Calculated properties

compound  symmetry  system  theory  enthalpy of formation [eV/atom]
TlCuTa2S4  P3m1  -  r2SCAN+rVV10  -0.98
CoSnBr5F  P21  -  r2SCAN+U  -1.03
Co2BeGe2  I4/mmm  no spin  r2SCAN meta-GGA  0.17
olivine-type calcium thiosilicate  -  -  HSE06 hybrid DFT  -1.69